Relaxed structures from a DFT study of a Si dangling bond (backed by two O and one Si) near the interface of SiO2 on Si(111)

They can include metastable forms and reference structures, such as a clean host or a free molecule. Learned potentials proposed many of the starting structures, and made any amorphous part.

A reaction's end (H6O85Si182), relaxed in HSE06:
273
Lattice="11.5491 0 0 0 13.3358 0 -0.2515 0.7446 30.4363" pbc="T T T"
Si 9.546 3.619 0.565
Si 7.595 0.209 0.651
Si 11.436 0.286 0.695
Si 1.954 3.456 0.75
Si 0.026 6.904 0.741
Si 3.754 6.935 0.748
Si 1.847 10.281 0.731
Si 5.599 10.34 0.694
Si 9.584 10.26 0.673
Si 3.773 0.396 0.789
Si 5.673 3.603 0.831
Si 7.617 6.857 0.854
Si 7.645 2.466 1.402
Si 11.458 2.508 1.45
Si 7.585 9.173 1.352
Si 1.844 12.525 1.441
Si 1.893 5.722 1.49
Si 9.608 5.804 1.488
Si 11.488 9.141 1.494
Si 3.747 9.157 1.524
Si 5.664 12.527 1.513
Si 9.533 12.477 1.465
Si 5.66 5.82 1.586
Si 3.818 2.505 1.76
Si 7.644 2.475 3.788
Si 11.469 2.497 3.823
Si 9.584 5.805 3.841
Si 11.473 9.145 3.841
Si 7.614 9.164 3.751
Si 1.843 12.504 3.811
Si 9.542 12.485 3.82
Si 1.87 5.778 3.851
Si 5.683 5.825 3.914
Si 3.771 9.157 3.866
Si 5.685 12.503 3.862
Si 3.789 2.492 4.047
Si 9.551 1.37 4.611
Si 7.638 4.7 4.599
Si 11.486 4.698 4.65
Si 1.847 8.019 4.611
Si 9.53 8.045 4.592
Si 5.709 8.064 4.629
Si 3.755 11.389 4.631
Si 7.617 11.369 4.598
Si 11.47 11.378 4.601
Si 1.821 1.366 4.661
Si 5.74 1.371 4.676
Si 3.775 4.724 4.727
Si 1.831 1.363 7.014
Si 5.726 1.366 7.017
Si 9.55 1.371 6.971
Si 7.638 4.709 6.957
Si 11.484 4.706 6.996
Si 1.852 8.032 6.963
Si 9.542 8.045 6.963
Si 5.711 8.06 6.982
Si 3.765 11.385 6.988
Si 7.629 11.369 6.958
Si 11.469 11.376 6.956
Si 3.779 4.717 7.051
Si 9.549 3.595 7.749
Si 1.833 10.256 7.741
Si 7.64 0.243 7.774
Si 11.454 0.246 7.781
Si 3.776 0.269 7.786
Si 1.847 3.59 7.787
Si 5.723 3.599 7.764
Si 3.781 6.948 7.772
Si 7.622 6.931 7.764
Si 11.473 6.937 7.754
Si 5.699 10.281 7.76
Si 9.55 10.266 7.757
Si 1.853 3.592 10.13
Si 5.732 3.598 10.107
Si 9.551 3.601 10.095
Si -0.06 6.939 10.111
Si 3.784 6.939 10.115
Si 7.622 6.936 10.127
Si 1.829 10.251 10.092
Si 5.704 10.283 10.112
Si 9.554 10.274 10.122
Si 7.632 13.58 10.125
Si 11.452 13.578 10.135
Si 3.777 0.27 10.151
Si -0.089 2.477 10.871
Si 3.802 2.517 10.893
Si 7.646 2.467 10.887
Si 1.865 5.817 10.899
Si 5.692 5.81 10.906
Si 9.562 5.829 10.87
Si -0.089 9.149 10.93
Si 3.768 9.168 10.857
Si 7.627 9.171 10.894
Si 1.839 12.463 10.884
Si 5.703 12.49 10.938
Si 9.529 12.481 10.964
Si -0.082 2.472 13.207
Si 3.82 2.545 13.241
Si 7.663 2.464 13.234
Si 9.58 5.833 13.212
Si 3.767 9.17 13.19
Si 7.629 9.181 13.248
Si 1.833 12.447 13.23
Si 1.883 5.813 13.257
Si 5.686 5.799 13.264
Si -0.099 9.143 13.303
Si 5.7 12.494 13.307
Si 9.508 12.495 13.339
Si 1.887 1.373 13.842
Si 7.663 4.699 13.926
Si 5.689 8.053 13.923
Si 5.719 1.409 14.036
Si -0.055 4.687 13.976
Si 1.875 8.042 14.002
Si 3.762 11.359 14.04
Si 9.573 1.397 14.125
Si 9.499 8.025 14.082
Si -0.116 11.375 14.072
Si 3.77 4.732 14.187
Si 7.589 11.361 14.174
Si 1.931 1.354 16.127
Si 7.694 4.67 16.239
Si 5.673 8.062 16.235
Si -0.017 4.677 16.311
Si 1.901 8.052 16.342
Si 5.721 1.423 16.383
Si 3.725 11.344 16.395
Si 11.378 11.373 16.433
Si 9.606 1.439 16.524
Si 9.438 7.972 16.463
Si 3.775 4.744 16.637
Si 7.551 11.344 16.588
Si -0.06 6.927 16.92
Si 3.798 13.59 17.032
Si 7.425 6.808 17.116
Si 1.75 10.254 17.114
Si 0.066 13.638 17.068
Si 1.818 3.458 17.157
Si 5.81 3.66 17.171
Si 7.62 13.651 17.177
Si 9.618 3.724 17.256
Si 3.846 7.065 17.3
Si 5.567 10.168 17.263
Si 9.486 10.173 17.29
H 0.08 6.865 18.402
H 3.74 13.631 18.511
O 0.532 0.464 18.649
O 1.504 2.995 18.724
O 6.882 6.518 18.667
O 1.597 10.161 18.736
O 7.458 0.509 18.804
O 6.182 3.915 18.768
O 9.759 4.044 18.873
O 4.137 7.484 18.891
O 5.299 9.859 18.88
O 9.526 9.937 18.927
Si 1.188 1.638 19.552
Si 6.579 5.234 19.638
Si 4.584 8.745 19.846
O 8.021 11.674 20.123
Si 0.553 6.571 20.226
Si 1.658 9.531 20.215
Si 8.048 13.279 20.18
O 2.538 1.102 20.257
Si 9.557 4.869 20.273
O 10.434 6.24 20.331
O 7.959 5.049 20.441
O 0.679 8.246 20.352
Si 8.94 10.37 20.368
O 9.546 13.811 20.394
O 3.215 9.239 20.539
O 0.136 1.9 20.743
O 5.32 5.413 20.657
O 5.584 8.485 21.118
O 8.031 9.247 21.076
O 1.209 10.698 21.232
O 10.134 10.693 21.379
O 7.189 13.801 21.406
Si 10.665 0.88 21.473
O 4.756 1.377 21.543
O 9.979 4.003 21.549
Si 3.16 1.457 21.695
O -0.122 12.883 21.946
Si -0.065 11.277 22.009
O 2.71 2.948 22.141
Si 6.747 9.153 22.053
Si 5.176 5.523 22.265
Si 6.019 0.869 22.394
O 6.319 10.608 22.616
O 10.087 1.711 22.742
O 6.615 6.1 22.685
O 1.3 6.833 22.741
O 3.909 6.437 22.75
O 2.639 13.767 22.842
Si 10.411 3.3 22.911
O 5.111 4.107 23.043
O 0.411 3.506 23.207
H 0.706 7.466 23.152
O 5.578 12.964 23.295
O 6.574 2.002 23.385
Si 1.965 3.385 23.514
O 7.136 8.395 23.451
O 0.029 10.795 23.536
Si 2.556 6.327 23.655
Si 6.044 11.556 23.889
Si 7.031 6.885 24.014
Si 5.967 3.28 24.13
O 2.457 4.789 24.08
O 9.687 3.955 24.182
Si 2.252 0.689 24.399
O 2.281 2.28 24.648
O 8.424 6.299 24.626
O 0.747 13.548 24.674
O 7.199 4.056 24.796
O 4.822 11.046 24.807
O 7.333 11.747 24.864
H 9.85 13.069 24.899
Si 0.729 10.555 24.956
O 2.304 10.87 24.961
Si 8.626 4.738 25.077
O 5.804 6.637 25.064
O 2.423 7.124 25.066
O 4.985 2.878 25.347
O 0.616 8.985 25.275
O 3.304 13.246 25.345
Si 3.549 11.664 25.584
Si 11.107 13.026 25.639
O -0.001 11.505 26.037
Si 1.492 7.923 26.119
Si 7.538 11.975 26.456
O 9.054 4.641 26.633
Si 5.735 6.275 26.645
O 7.517 13.539 26.846
Si 5.071 3.261 26.915
O 8.938 11.297 26.907
O 5.782 4.712 27.028
O 0.356 7.127 26.977
O 10.981 13.932 26.958
O 7.049 7.016 27.174
O 2.473 8.596 27.214
O 3.767 11.457 27.177
O 4.375 6.815 27.29
O 6.365 11.256 27.27
O 3.626 3.324 27.603
O 5.907 2.127 27.688
O 8.473 2.403 27.836
O 10.92 3.132 27.776
O 10.633 9.367 27.79
O 1.564 1.778 27.931
Si 9.412 3.697 27.899
Si 7.284 1.349 27.959
Si -0.032 1.649 28.039
Si 3.768 8.092 28.043
O 4.888 9.242 28.048
Si 5.016 10.846 28.01
O 9.478 7.046 28.099
Si 10.913 7.785 28.083
Si 9.314 10.266 28.09
O 8.077 9.23 28.25
Si 7.982 7.621 28.303
Si 2.684 2.639 28.707
O 9.242 4.419 29.342
O 7.271 0.74 29.452
O 11.087 1.09 29.491
O 0.008 7.623 29.546
O 3.386 7.687 29.545
O 9.477 11.089 29.466
O 5.069 11.367 29.527
O 3.508 1.583 29.629
O 1.981 3.816 29.593
O 7.295 7.224 29.69
H 1.61 10.984 29.676
H 5.263 4.364 29.787
